DFT results

Ga0.364Al0.636As [F-43m], random alloy by hybrid DFT (HSE06) => band gap from the valence band maximum to the conduction band edge at L 2.34 eV
cubic antiperovskite Ca3GeO, antisite O on the Ge sublattice by r2SCAN with HSE06 band edges (remark: further charges may be stable) => charge-state transition level (+/0) referenced to the VBM 0.23 eV, donor ionization energy (+/0) 0.25 eV
stibnite-type BiSbSe3, F substituting for Se, site 4c at 0.37 0.25 0.56 by r2SCAN+rVV10 with HSE06 band edges (remark: further charges may be stable) => charge-state transition level (+/-) referenced to the VBM 1.24 eV, charge-state transition level (+/-) under the CBM 0.09 eV
SnZn2Se4 [I-4], F substituting for Se by r2SCAN+rVV10 with HSE06 band edges => charge-state transition level (+/0) referenced to the VBM 0.94 eV, donor ionization energy (+/0) 0.83 eV, acceptor ionization energy (0/-) 0.97 eV, charge-state transition level (0/-) under the CBM 0.80 eV
Ca4BiSbO [I4mm], (101) surface, ending in Ca over Sb, from the bulk band edges by r2SCAN+rVV10 => electron affinity χ 2.04 eV
TaLaBa2O6 [C2/m], (001) face, terminated by half a layer of La, with O beneath, from the bulk band edges by hybrid DFT (HSE06) => electron affinity χ -1.31 eV
Al3PtHf2 [R-3m], (01-12) face, terminated by 2 Al, with Hf beneath by DFT (r2SCAN) => WF 4.45 eV
RuAl2 [Fddd], (010) surface, ending in Al over Ru, from the bulk band edges by hybrid DFT (HSE06) => electron affinity χ 3.87 eV
MgP2 [P43212], Si on P's site, site 8b at 0.2 0.72 0.44 by DD-RSH-CAM => charge-state transition level (+/0) referenced to the VBM 0.58 eV, donor ionization energy (+/0) 1.83 eV, acceptor ionization energy (0/-) 1.36 eV, charge-state transition level (0/-) under the CBM 1.06 eV
Bi2DyO4Br [P4/mmm], (102) face, O-terminated, with O and Bi beneath, from the bulk band edges by hybrid DFT (HSE06) (remark: 4f levels left out) => ionisation energy 6.33 eV
perovskite TmLaO3, (100) face, terminated by 2 O, with LaO beneath by DFT (r2SCAN) (remark: 4f levels left out) => occupied surface-state energy referenced to the valence band top 0.41 eV, unoccupied surface-state position below the conduction band edge 0.94 eV, scalar surface stress ½ Tr f (positive if tensile) 0.8 N/m
double perovskite lanthanum zinc titanate, F substituting for O, site 4e at 0.34 0.22 0.04 by r2SCAN with HSE06 band edges (remark: further charges may be stable) => E_ZPL (hole capture, initial charge 0) 3.89 eV, Franck–Condon relaxation energy on hole trapping by the 0 charge state 0.88 eV, mean phonon energy ħω for hole capture at q = 0 69 meV, S (Huang–Rhys, lower bound) for h⁺ capture at q = 0 12.8, classical barrier for nonradiative hole capture in charge state 0 2.58 eV, peak emission energy E_em for hole capture at charge 0 (if radiative) 3.01 eV